Computed values

dissociation step *Al(CH<sub>3</sub>)<sub>2</sub>I → *Al(CH<sub>3</sub>)I + *CH<sub>3</sub> on the (321) facet of Mo | harmonic transition-state theory on RPBE//rev-vdW-DF2 (remark: the saddle is mainly another motion than the bond's breaking; a reactant or product has no intact minimum; further bonds break past the saddle) | log10 of the forward rate constant in s⁻¹ (200 °C) 13.0 | log10 of the forward rate constant in s⁻¹ (300 °C) 13.1 | log10 of the forward rate constant in s⁻¹ (400 °C) 13.1 | log10 of the reaction probability per collision from the gas (300 °C) 0.0
TiN(111) covered by 2/3 ML O + 1/3 ML OH, both on the N sites that continue the bulk lattice, Cl atom (bonded to Ti of the surface; accepting an H bond from O; one of 2 alike) of reacted Cl2 (split into 2 × Cl (on Ti)), θ = 1.08 nm⁻² | r2SCAN+rVV10 (remark: an idealized termination; other products may be lower) | bond length Cl-Ti (to the surface) 2.31 Å | hydrogen-bond length from H to its acceptor (accepted from O) 2.16 Å | height above the adsorbate-free surface's top heavy atom 2.8 Å
gaseous Sn(nBu)Cl2, name: butyldichlorotin | ωB97M-V//ωB97X-D3(BJ) | Sn 5p share of the orbital emptied by vertical ionization 38 % | Cl 3p share of the orbital emptied by vertical ionization 20 % | Sn 5s share of the orbital emptied by vertical ionization 18 % | C 2p share of the orbital emptied by vertical ionization 17 % | root-mean-square radius of the orbital emptied by vertical ionization 2.1 Å
nitrogen-doped ZrO<sub>2</sub>, monoclinic P21/c polymorph, 3.12% anion-site substitution, 1.56% of O sites vacant as compensation, variable-cell relaxation to zero stress, Zr<sub>32</sub>O<sub>61</sub>N<sub>2</sub> supercell | r2SCAN+rVV10 (remark: not checked against measurements) | energy relative to the polar Pca21 phase -40.9 meV per formula unit
amorphous SiO<sub>2</sub> with 4.1×10¹⁴ OH/cm², reaction O-[C4H12NSi]* + HfCp(OMe)3 → O-Hf(C5H5)(OMe)2* + [C4H12NSi]OMe (HfCp(OMe)3 = (cyclopentadienyl)trimethoxohafnium) at a full inhibitor layer of bis(dimethylamino)dimethylsilane (bound by SiMe2(NMe2)2 + H* → SiC4H12N* + C2H7N; 2.1 per nm²), A = 1.45 nm² per cell | r2SCAN+rVV10 (remark: an unconfirmed saddle; one patch of a glass that a learned potential made; the slab has a lower form) | reacting Si-O distance at the transition state (shorter of two) 1.78 Å | reacting Si-O distance at the transition state (longer of two) 2.09 Å | reacting Hf-O distance at the transition state (shorter of two) 2.05 Å | reacting Hf-O distance at the transition state (longer of two) 2.91 Å
diamond cubic Si (space group Fd-3m), B on Si's site, charge -1, no free-carrier scattering | HSE06 (partly with r2SCAN force constants) + T-matrix and Boltzmann transport (remark: the same calculation in r2SCAN missed its lab check on dopants that give free carriers) | lattice thermal conductivity at 300 K (1e17 defects/cm³) 174 W/(m K) | lattice thermal conductivity at 300 K (1e18 defects/cm³) 173 W/(m K) | lattice thermal conductivity at 300 K (1e19 defects/cm³) 167 W/(m K) | lattice thermal conductivity at 300 K (1e20 defects/cm³) 136 W/(m K) | lattice thermal conductivity at 300 K (1e21 defects/cm³) 79.4 W/(m K)
Mn on free-standing divacancy graphene, at the saddle point for penetration through the sheet | r2SCAN+rVV10 | distance from the sheet's mid-plane 0.00 Å | Bader charge of Mn 1.27 e | Hirshfeld moment of Mn 3.24 μB | net spin moment 3 μB | shortest Mn-C distance 1.85 Å | deformation energy of the sheet 2.22 eV
ordered Hf<sub>0.5</sub>Zr<sub>0.5</sub>O<sub>2</sub> (space group Pc, no. 7), La<sub>Hf</sub> center, polar orthorhombic phase, Hf and Zr in alternate (001) planes, charge +2, spin 3/2, about C1 symmetry, nucleus: Zr with 7 O at 2.03 to 2.28 Å, 7.65 Å from the atom with the most spin | r2SCAN on HSE06 geometries (remark: a lower, rearranged state exists; the defect's images may have set the spin's place; the isotropic part lacks core polarization; in a test radical the isotropic part was over 25% off the all-electron value) | axial ⁹¹Zr hyperfine coupling b (A∥ = a + 2b) -1.91 MHz